{"compound": "zincblende zinc(II) sulfide", "space_group": "F4̄3m, No. 216", "system": "chlorine–vacancy complex (Cl_S–V_Zn)", "method": "HSE06 hybrid DFT", "remark": "the host may rearrange around Cl_S–v_Zn(+1)", "magnetic moment (q = +1) [μ_B]": 0}
{"compound": "wurtzite ZnO", "space_group": "P63mc", "system": "Ag on Zn's site next to a vacancy of O", "method": "HSE06 hybrid DFT", "magnetic moment (q = +2) [μ_B]": 1, "magnetic moment (q = +1) [μ_B]": 0, "magnetic moment (q = -1) [μ_B]": 0}
{"compound": "ferroelectric orthorhombic hafnium dioxide", "system": "aluminum–tantalum complex (Al_Hf–Ta_Hf)", "method": "HSE06 hybrid DFT", "remark": "some electrons of Al_Hf–Ta_Hf(-6) may be the host's own; Al_Hf–Ta_Hf(-6) may not be converged", "magnetic moment (q = -6) [μ_B]": 0}
{"compound": "bixbyite indium sesquioxide", "system": "magnesium–nitrogen complex (Mg_In–N_O)", "method": "HSE06 hybrid DFT", "magnetic moment (q = +2) [μ_B]": 2, "magnetic moment (q = +1) [μ_B]": 1, "magnetic moment (q = -1) [μ_B]": 1}
{"compound": "wurtzite gallium(III) nitride", "space_group": "P6₃mc, No. 186", "system": "arsenic–indium complex (As_N–In_Ga)", "method": "HSE06 hybrid DFT", "magnetic moment (q = +1) [μ_B]": 1, "magnetic moment (q = 0) [μ_B]": 0}
{"compound": "4H-SiC", "space_group": "P63mc", "system": "P on C's site next to vanadium (V, which isn't a vacancy) on Si's site", "method": "HSE06 hybrid DFT", "magnetic moment (q = +2) [μ_B]": 0, "magnetic moment (q = +1) [μ_B]": 1, "magnetic moment (q = 0) [μ_B]": 2}
{"compound": "BN (boron nitride)", "space_group": "F4̄3m, No. 216", "system": "carbon–sulfur complex (C_N–S_N)", "method": "HSE06 hybrid DFT", "magnetic moment (q = +1) [μ_B]": 1, "magnetic moment (q = 0) [μ_B]": 0}
{"compound": "MgO (magnesia)", "space_group": "Fm3̄m, No. 225", "system": "magnesium vacancy (V_Mg)", "method": "HSE06 hybrid DFT", "magnetic moment (q = +1) [μ_B]": 3, "magnetic moment (q = 0) [μ_B]": 2, "magnetic moment (q = -1) [μ_B]": 1, "magnetic moment (q = -2) [μ_B]": 0}
{"compound": "alpha-aluminium oxide", "system": "carbon–lanthanum complex (C_Al–La_Al)", "method": "HSE06 hybrid DFT", "magnetic moment (q = +2) [μ_B]": 1, "magnetic moment (q = +1) [μ_B]": 0, "magnetic moment (q = 0) [μ_B]": 1, "magnetic moment (q = -1) [μ_B]": 0, "magnetic moment (q = -2) [μ_B]": 1}
{"compound": "rutile GeO2", "space_group": "P42/mnm", "system": "As on Ge's site next to a vacancy of Ge", "method": "HSE06 hybrid DFT", "remark": "the host may rearrange around As_Ge–v_Ge(0); As_Ge–v_Ge can rearrange into a lower defect", "magnetic moment (q = 0) [μ_B]": 1}
{"compound": "ordered Hf₀.₅Zr₀.₅O₂", "space_group": "Pc, No. 7", "system": "aluminum–gallium complex (Al_Hf–Ga_Hf), an ordered alloy", "method": "HSE06 hybrid DFT", "remark": "the host may rearrange around Al_Hf–Ga_Hf(0)", "magnetic moment (q = 0) [μ_B]": 0}
{"compound": "CuAu-I ordered InGaAs2", "space_group": "P-4m2", "system": "Te on As's site next to a vacancy of Ga, an ordered alloy", "method": "HSE06 hybrid DFT", "magnetic moment (q = -1) [μ_B]": 1, "magnetic moment (q = -2) [μ_B]": 0}
{"compound": "beta-Ga2O3", "space_group": "C2/m", "system": "Hf on Ga's site next to In on Ga's site", "method": "HSE06 hybrid DFT", "magnetic moment (q = +1) [μ_B]": 0}
{"compound": "α-quartz SiO2", "space_group": "P3221", "system": "C on Si's site next to Mg on Si's site", "method": "HSE06 hybrid DFT", "remark": "C_Si–Mg_Si can rearrange into a lower defect", "magnetic moment (q = 0) [μ_B]": 0, "magnetic moment (q = -1) [μ_B]": 1, "magnetic moment (q = -2) [μ_B]": 0}
{"compound": "InGaZnO₄ (IGZO)", "space_group": "P2/m, No. 10", "system": "nitrogen replacing oxygen (N_O), an ordered alloy", "method": "HSE06 hybrid DFT", "remark": "N_O(+4) may not be converged", "magnetic moment (q = +4) [μ_B]": 1}
{"compound": "zincblende Si₀.₅Ge₀.₅", "space_group": "F4̄3m, No. 216", "system": "germanium divacancy (V_Ge–V_Ge), an ordered alloy", "method": "HSE06 hybrid DFT", "remark": "v_Ge–v_Ge(0) can rearrange into a lower defect; another spin is within 0.1 eV", "magnetic moment (q = 0) [μ_B]": 0}